1. (10-10) surface of AlN with one OH group bound to each outermost aluminum atom and one hydrogen atom to each outermost nitrogen atom, N atom (in C6H18HfN3; bonded to 2 C and Hf; one of 3 alike) of the adsorbed product of the step O-H* + Hf(NMe2)4 → O-Hf(NMe2)3* + HNMe2, at a coverage of 1.08/nm²: HSE06 ΔSCF on r2SCAN+rVV10 geometries (remark: not checked against measurements; the surface is metastable, as it has a lower form; the product may have lower forms) core-level N 1s binding-energy shift (relative to N bonded to 2 C and Hf in gaseous Hf(NMe2)4) -1.10 eV
2. gas-phase reaction WO2Br2 → WO2Br + Br: a collision-limit estimate on ωB97M-V//PBE0-D3(BJ) with Lindemann falloff (remark: not checked against measurements) log10 of an upper bound on the rate constant in s⁻¹ (300 °C, in 100 Pa of N2) -17.2
3. the aqueous equilibrium [Ti(C2H4NO2)(OH)3(H2O)] ⇌ [TiO(C2H4NO2)(OH)2(H2O)]⁻ + H⁺, ligand, in any protonation state: glycinate: ωB97M-V/SMD//B3LYP-D4 with no outer waters and a literature proton hydration energy (remark: this method missed its lab check; the method's mean absolute error on like measurements is 4.1 log units) pKa at 25 °C 6.9, standard Gibbs energy of reaction at 25 °C 39.3 kJ/mol
4. aqueous cleavage of the Si-O bond of SiF3-OSi(CH3)3 (a cluster model of a silylated oxide or low-k film) by water, pure water, 3 explicit water molecules added, via the associative pathway: ωB97M-V/SMD//B3LYP-D4 (remark: this method missed its lab check; the change with temperature is unreliable; a lower path may exist) Gibbs energy barrier at 80 °C (largest rise from the reactants or any minimum reached first) 73.6 kJ/mol, log10 of the Eyring rate per bond in s⁻¹ (80 °C, in pure water) 2.0, Gibbs energy barrier at 160 °C (largest rise from the reactants or any minimum reached first) 85.5 kJ/mol, log10 of the Eyring rate per bond in s⁻¹ (160 °C, in pure water) 2.6